We ran r2SCAN+U on CuHPO4 (space group R-3) and found that its other spins edge below the valence band top is 0.03 eV and its other spins edge above the conduction band bottom is 0.12 eV.

When intermetallic CaLaZn2Ga2 (space group No. 164) is calculated with r2SCAN meta-GGA, the states at the Fermi level per eV per atom of its element (Ca 3d) is 0.31, the states at the Fermi level per eV per atom of its element (La 5d) is 0.93, the states at the Fermi level per eV per atom of its element (La 4f) is 0.077, the states at the Fermi level per eV per atom of its element (Zn 3d) is 0.013, the states at the Fermi level per eV per atom of its element (Ga 4s) is 0.009 and the states at the Fermi level per eV per atom of its element (Ga 4p) is 0.54.

When Ba2PtCu3Sb4 (barium platinum copper antimonide) (space group No. 115) is calculated with r2SCAN meta-GGA, the states at the Fermi level is 0.40 per eV per atom.

We ran r2SCAN meta-GGA on Pd8Ge (palladium germanide) (space group No. 139) and found that its bulk modulus is 183 GPa.

We ran r2SCAN shifted to the HSE06 gap on ordered Rb0.5K0.5N3 (space group No. 97) and found that its onset of direct absorption at 1 per μm is 5.84 eV, its calculated onset above band gap is 0.31 eV, its onset of direct absorption at 10 per μm is 5.99 eV, its direct absorption at 589 nm is 0.00 per μm and its efficiency of an ideal solar cell 0.5 μm thick by direct absorption is 0.0 %.

When RbTlFeBr4 (rubidium thallium iron bromide) (space group No. 4) is calculated with HSE06 hybrid DFT, the calculated least direct gap is 3.52 eV and the calculated band gap with spin-orbit coupling is 3.38 eV.

We ran r2SCAN+rVV10 on Cs2Au3Sb4 (cesium gold antimonide) (space group No. 69) and found that its colour CIELAB (L*) is 70, its colour CIELAB (a*) is -2, its colour CIELAB (b*) is -1 and its colour CIELAB (C*) is 2.

We ran r2SCAN meta-GGA on Eu2Ni12P7 (europium nickel phosphide) (space group No. 174) and found that its bulk modulus is 167 GPa.

We ran r2SCAN meta-GGA on intermetallic Mg4IrPt3 (space group No. 123) and found that its plasma frequency is 5.30 eV, its rms Fermi velocity is 7.12 ×10⁵ m/s, its resistivity times mean free path is 14.4 ×10⁻¹⁶ Ω m², its lowest plasma frequency is 5.24 eV, its highest plasma frequency is 5.42 eV and its resistivity times mean free path along best axis is 12.9 ×10⁻¹⁶ Ω m².

We ran r2SCAN meta-GGA on LaY2Ge4 (lanthanum yttrium germanide) (space group No. 71) and found that its mean interband ε2 from 800 to 2500 nm is 34.

We ran r2SCAN meta-GGA on intermetallic La3In4Ga2 (space group No. 12) and found that its electrons per atom (filled shells, La 5d) is 2.0, its band centre from the Fermi level (filled shells, La 5d) is -1.65 eV, its electrons per atom (filled shells, La 4f) is 0.1, its band centre from the Fermi level (filled shells, La 4f) is -1.26 eV, its electrons per atom (filled shells, In 5s) is 1.0 and its band centre from the Fermi level (filled shells, In 5s) is -5.94 eV.

We ran r2SCAN+rVV10 on KNaBeCl4 (potassium sodium beryllium chloride) (space group No. 11) and found that its field gradient Vzz (K) is -0.92 ×10²¹ V/m², its field gradient's asymmetry (K) is 0.36, its quadrupole coupling size (K) is 1.34 MHz, its highest NQR line (K) is 0.685 MHz, its field gradient Vzz (Na) is 0.41 ×10²¹ V/m² and its field gradient's asymmetry (Na) is 0.61.

When BiMgSc2O6 (bismuth magnesium scandium oxide) (space group No. 146) is calculated with r2SCAN meta-GGA, the elastic constant (C15) is 5.6 GPa.

We ran r2SCAN+rVV10 on Ba5IrBr5 (space group C2/m) and found that its mean Bader charge (Ba) is 1.31 e, its mean Bader charge (Ir) is -2.36 e and its mean Bader charge (Br) is -0.83 e.

We ran r2SCAN meta-GGA on Hf2PtP2 (hafnium platinum phosphide) (space group No. 194) and found that its mean Bader charge (Hf) is 1.80 e, its mean Bader charge (Pt) is -1.19 e and its mean Bader charge (P) is -1.20 e.

We ran r2SCAN meta-GGA on YRh5As2 (yttrium rhodium arsenide) (space group No. 71) and found that its resistivity times mean free path along worst axis is 16.9 ×10⁻¹⁶ Ω m².

When TlTaAs2O8 (space group No. 164) is calculated with r2SCAN meta-GGA, the electron density of states mass is 1.9 m_e, the effective density of conduction states at 300 K is 6.6e+19 per cm³, the distance to the next conduction band is 0.40 eV, the hole mass is 5.9 m_e, the hole density of states mass is 9.5 m_e and the effective density of valence states at 300 K is 7.4e+20 per cm³.

When Ba3Cr2PuO9 (space group P-3m1) is calculated with r2SCAN+U shifted to the HSE06 gap, the calculated onset above band gap is 0.03 eV, the onset of direct absorption at 10 per μm is 2.48 eV, the direct absorption at 589 nm is 0.00 per μm and the efficiency of an ideal solar cell 0.5 μm thick by direct absorption is 16.1 %.

We ran r2SCAN meta-GGA on intermetallic VFe4Ir (space group No. 216) and found that its nearest neighbours (Fe–Fe) is 2.37 Å, its nearest neighbours (Fe–Ir) is 2.78 Å and its nearest neighbours (V–Fe) is 2.78 Å.

When MnAuSn2 (space group P-3m1) is calculated with r2SCAN meta-GGA, the shear modulus is 32.0 GPa, the Young's modulus is 83.5 GPa, the Poisson ratio is 0.31, the density is 9.26 g/cm³, the hydrostatic bulk modulus is 70.9 GPa and the universal anisotropy index is 0.59.

We ran HSE06 hybrid DFT on GdHIF (space group No. 166) and found that its calculated least direct gap is 4.37 eV and its calculated band gap with spin-orbit coupling is 3.91 eV.

When intermetallic CaMgZn (space group No. 62) is calculated with r2SCAN meta-GGA, the elastic constant (C11) is 59.6 GPa, the elastic constant (C12) is 32.0 GPa, the elastic constant (C13) is 22.2 GPa, the elastic constant (C22) is 50.5 GPa, the elastic constant (C23) is 35.3 GPa and the elastic constant (C33) is 54.6 GPa.

We ran r2SCAN+U on Co2Li4OF7 (space group No. 7) and found that its field gradient Vzz (O) is 3.96 ×10²¹ V/m², its field gradient's asymmetry (O) is 0.63, its quadrupole coupling size (O) is 2.45 MHz and its highest NQR line (O) is 0.690 MHz.

When Hf (space group No. 194) is calculated with r2SCAN meta-GGA, the shear modulus is 54.9 GPa, the Young's modulus is 140 GPa, the Poisson ratio is 0.28, the density is 13.2 g/cm³, the hydrostatic bulk modulus is 106 GPa and the universal anisotropy index is 0.10. As measured, Hf (hcp, P63/mmc) has a shear modulus of 56 GPa, a Poisson's ratio of 0.3 and a bulk modulus of 109 GPa (polycrystal, 298 K). As measured, Hf (hexagonal, P63/mmc) has a Young's modulus of 138 GPa (298 K). As measured, Hf (α, P63/mmc) has a density of 13.3 g/cm³.